Calculated properties

BiTeO4 in C2 / r2SCAN / elastic constant C11 160 GPa / elastic constant C12 44.0 GPa / elastic constant C13 83.0 GPa / elastic constant C22 108 GPa / elastic constant C23 56.9 GPa / elastic constant C33 117 GPa